Compound, Functional, Remark, Result
tetragonal ZnSiAs2(110) on a cubic CuCl(110) substrate, r2SCAN+rVV10, -, work of separation 0.86 J/m²; shortest distance across 2.25 Å; interface dipole 0.11 eV
bilayer with Mo0.5W0.5S2 on top of PtSeS, r2SCAN+rVV10 with HSE06 band edges, -, electron barrier from the lower sheet into the upper 0.594 eV
hexagonal VP(10-10) on a monoclinic Ba2Bi2O5(100) substrate, r2SCAN+rVV10, this method failed a lab check: work of separation, work of separation 0.93 J/m²
largely disordered Zr3Ca on amorphous Al2O3 with 4.5 O/nm² between them, DFT (r2SCAN), a learned potential made the glass; this method failed its lab check, effective work function 3.364 eV
Fm-3m Rb2S(110) on P-1 Te3SeO8(001), r2SCAN+rVV10, -, work of separation 0.45 J/m²; shortest distance across 2.22 Å; interface dipole -1.40 eV
I4/mcm Ta2B(001) on Pnnm OsP2(101), r2SCAN+rVV10 with HSE06 band edges, this method failed a lab check: a barrier's change between two metals on one substrate, electron barrier 0.57 eV; hole barrier 0.81 eV
rhombohedral ZrCl2(0001) on a tetragonal GeO2(100) substrate, r2SCAN+rVV10, -, work of separation 0.29 J/m²; shortest distance across 3.10 Å; interface dipole -1.33 eV
fcc Ag(111) on a trigonal ZrS2(0001) substrate, r2SCAN+rVV10, this method failed a lab check: work of separation, work of separation 0.80 J/m²